HfZrO4 (P-4m2) / r2SCAN / Raman shift of the strongest line 307 1/cm / area percentage of the strongest Raman peak 53 / absolute Raman scattering efficiency of the strongest line 300 ×10⁻⁹ per cm per sr / total Raman scattering efficiency S 560 ×10⁻⁹ per cm per sr / average electronic permittivity εel 4.90